Simulation summary

At the ωB97X-D3(BJ) level, gaseous Co(OAc)3 (name: tris(acetato)cobalt) shows a zero-point energy of 4.309 eV.
According to ωB97X-D3(BJ), gaseous Mo(CO)4(py)⁺ (doublet, cation of: tetracarbonyl(pyridine)molybdenum) has a zero-point energy of 3.390 eV.
According to ωB97X-D3(BJ), gaseous Pt(CO)2(PMe3)⁻ (doublet, anion of: dicarbonyl(trimethylphosphine)platinum) has a zero-point energy of 3.535 eV.
According to ωB97X-D3(BJ), gaseous LaH(NEtMe)2 (name: bis(ethylmethylamido)hydridolanthanum) has a zero-point energy of 6.089 eV.
According to ωB97X-D3(BJ), gaseous S(OH)(OtBu)⁺ (doublet, cation of: (tert-butoxo)(hydroxo)sulfur) has a zero-point energy of 3.832 eV.
At the ωB97X-D3(BJ) level, gaseous CoF(iPr-amd)⁻ (triplet, anion of: (N,N'-diisopropylacetamidinato)fluorocobalt) shows a zero-point energy of 6.672 eV.
At the ωB97X-D3(BJ) level, gaseous BMe2(acac)⁺ (doublet, cation of: (acetylacetonato)dimethylborane) shows a zero-point energy of 5.204 eV.
According to ωB97X-D3(BJ), gaseous LaCl3(thf) (name: trichloro(tetrahydrofuran)lanthanum) has a zero-point energy of 3.328 eV.
According to ωB97X-D3(BJ), gaseous HfCl2(NH3)⁻ (doublet, in loosely held pieces, anion of: amminedichlorohafnium) has a zero-point energy of 1.016 eV, a lowest harmonic vibrational frequency of 20 cm^-1 and a largest harmonic wavenumber of 3589 cm^-1.
At the ωB97X-D3(BJ) level, gaseous CrO2(NMe2)2⁻ (doublet, anion of: bis(dimethylamido)dioxochromium) shows a zero-point energy of 4.616 eV.
At the ωB97X-D3(BJ) level, gaseous TiPh(OMe)3 (name: trimethoxo(phenyl)titanium) shows a zero-point energy of 5.898 eV.
At the ωB97X-D3(BJ) level, gaseous Fe(chd)(CO)3⁺ (doublet, cation of: tricarbonyl(1,3-cyclohexadiene)iron) shows a zero-point energy of 4.142 eV.